Task: estimate the r2SCAN meta-GGA result for Lu<sub>2</sub>In in P6<sub>3</sub>/mmc.
Answer: n(Lu 5d) per atom summed over filled states 2.1, occupied Lu 5d band centre relative to E<sub>F</sub> -1.92 eV, n(Lu 4f) per atom summed over filled states 14, occupied Lu 4f band centre relative to E<sub>F</sub> -5.41 eV, n(In 5s) per atom summed over filled states 1.1 and occupied In 5s band centre relative to E<sub>F</sub> -6.10 eV

Q: What does r2SCAN meta-GGA give for SrCuGa<sub>4</sub> in Cmcm?
A: The n(Cu 3d) per atom summed over filled states is 9.7, the occupied Cu 3d band centre relative to E<sub>F</sub> is -3.80 eV, the n(Ga 4s) per atom summed over filled states is 1.3, the occupied Ga 4s band centre relative to E<sub>F</sub> is -5.95 eV, the n(Ga 4p) per atom summed over filled states is 2.2 and the occupied Ga 4p band centre relative to E<sub>F</sub> is -3.18 eV.

Task: estimate the r²SCAN+rVV10 result for Ge<sub>2</sub>SiSe<sub>6</sub> in C2/c.
Answer: n(Ge 4s) per atom summed over filled states 1.3, occupied Ge 4s band center relative to the valence band maximum -9.64 eV, n(Ge 4p) per atom summed over filled states 2.3, n(Si 3p) per atom summed over filled states 2.3, n(Se 4p) per atom summed over filled states 4.4 and occupied Se 4p band center relative to the valence band maximum -2.43 eV

Q: What does r2SCAN meta-GGA give for Ba2AuGa3Al4 in P-4m2?
A: The n(Ga 4p) per atom summed over filled states is 2.6, the occupied Ga 4p band centre relative to E<sub>F</sub> is -2.77 eV, the n(Al 3p) per atom summed over filled states is 2.2 and the occupied Al 3p band centre relative to E<sub>F</sub> is -3.17 eV.